According to GGA-PBEsol, the (100) face of orthorhombic BaScO2I (space group Cmcm, #63) (12.1 Å film) has an ionization potential (IP) of 6.08 eV. According to r²SCAN, the (11-20) face of rhombohedral CsLuS2 (space group R-3m, #166) (5.9 Å film) has an ionization potential (IP) of 4.00 eV. According to HSE06@PBE, the (11-20) face of trigonal lanthanum yttrium sulfide (space group P3m1, #156) (9.0 Å film) has an ionization potential (IP) of 5.45 eV. At the HSE06@PBE level, a sheet of SnGeSSe (space group Pm) (1 layer) (remark: doubtful) shows an ionization potential (IP) of 5.23 eV. According to GGA-PBEsol, a (0001) slab of silicon nitride (about 7 Å thick, with As for the outermost N) has an ionization potential (IP) of 5.35 eV. At the GGA-PBE level, the (010) face of orthorhombic ordered Sn0.5Si0.5O2 (space group Cmmm, #65) (9.7 Å film) shows an ionization potential (IP) of 6.92 eV. According to HSE06@PBE, the (001) face of orthorhombic MgHf2O5 (space group Cmcm, #63) (10.4 Å film) has an ionization potential (IP) of 6.66 eV. At the RPBE level, the (010) face of monoclinic ordered In0.5Al0.5P0.5As0.5 (space group Cc, #9) (8.2 Å film) shows an ionization potential (IP) of 5.16 eV. According to HSE06@PBE, the (11-20) face of trigonal ordered ZnS0.75Se0.25 (space group P3m1, #156) (9.5 Å film) has an ionization potential (IP) of 6.61 eV. At the GGA-PBEsol level, the (001) surface of monoclinic HfO2 (space group P21/c) (5.2 Å film) shows an ionization potential (IP) of 7.18 eV. According to HSE06@PBE, the (010) surface of Ga4AlAs5 (space group Cm) (8.2 Å film) has an ionization potential (IP) of 5.41 eV. According to r2SCAN+D3(BJ), a two-dimensional structure of monoclinic ordered Sn0.5Ge0.5SSe (space group C2/m, #12) (2 layers) has an ionization potential (IP) of 6.08 eV. According to GGA-PBEsol, the (110) face of monoclinic HfMoN2O2 (space group C2/m, #12) (3.7 Å film) has an ionization potential (IP) of 5.97 eV. At the GGA-PBE level, the (110) face of zinc-blende Sn0.5Ge0.5 (4.3 Å film, hydrogen-capped) shows an ionization potential (IP) of 4.93 eV. According to r²SCAN, a two-dimensional structure of monoclinic ordered GaTe0.25Se0.75 (space group P2/m, #10) (2 layers) has an ionization potential (IP) of 5.68 eV. According to DFT-LDA, a sheet of r-BN (space group R3m) (3 layers) (remark: doubtful) has an ionization potential (IP) of 5.95 eV. At the rev-vdW-DF2 level, a two-dimensional structure of monoclinic MoTeSe (space group C2/m, #12) (2 layers) shows an ionization potential (IP) of 5.13 eV. According to HSE06@PBE, a two-dimensional structure of BiSbS2Te has an ionization potential (IP) of 6.30 eV. At the PBEsol+D3(BJ) level, the (110) face of zinc-blende copper(I) bromide (4.0 Å film) shows an ionization potential (IP) of 4.70 eV. At the DFT-LDA level, a sheet of Bi3SbTe6 (space group Pm) (2 layers) shows an ionization potential (IP) of 5.18 eV. According to DFT-LDA, a sheet of In2SbI (space group P63mc) (3 layers) (remark: doubtful) has an ionization potential (IP) of 4.43 eV. According to HSEsol, a two-dimensional structure of MnPtSe3S (remark: doubtful) has an ionization potential (IP) of 5.99 eV. According to DFT-LDA, a two-dimensional structure of monoclinic ordered ZrSe1.5S0.5 (space group Cm, #8) (2 layers) has an ionization potential (IP) of 5.74 eV. At the GGA-PBEsol level, the (010) face of orthorhombic ordered Sn0.5Ge0.5O2 (space group Cmmm, #65) (13.1 Å film) shows an ionization potential (IP) of 7.47 eV. According to PBE+D3(BJ), a two-dimensional structure of monoclinic arsenic triselenide (space group P2_1/c, #14) (2 layers) has an ionization potential (IP) of 5.10 eV. According to r2SCAN+rVV10, a two-dimensional structure of monoclinic ordered Sb2Se1.5Te1.5 (space group Cm, #8) (2 layers) (remark: doubtful) has an ionization potential (IP) of 5.30 eV. At the DFT-LDA level, the (100) face of monoclinic ordered Ge0.25Si0.75 (space group C2/m, #12) (6.3 Å film, hydrogen-capped) shows an ionization potential (IP) of 4.94 eV. At the GGA-PBE level, the (100) face of tetragonal Sc2S2Se (space group I-4m2, #119) (7.5 Å film) shows an ionization potential (IP) of 5.75 eV. At the DFT-LDA level, a two-dimensional structure of trigonal ZrPCl (space group P3m1, #156) (3 layers) (remark: doubtful) shows an ionization potential (IP) of 4.76 eV. At the r2SCAN+rVV10 level, the (0001) face of rhombohedral yttrium oxide (space group R-3c, #167) (7.6 Å film) shows an ionization potential (IP) of 4.34 eV. According to rev-vdW-DF2, the (0001) face of corundum-type gallium oxide (6.7 Å film) has an ionization potential (IP) of 7.46 eV. According to GGA-PBEsol, the (001) face of low cristobalite (silica) (8.8 Å film) has an ionization potential (IP) of 8.07 eV. In the lab, SiO2 (amorphous) shows an ionisation energy of 9.4 eV.